* YCu5(0001)/HfB12(111) interface: r2SCAN+rVV10 minimum interfacial distance 2.23 Å
* P21/m Ta2Se3(10-1) on Fm-3m BaO(100): r2SCAN+rVV10 minimum interfacial distance 3.28 Å, interface dipole barrier 1.26 eV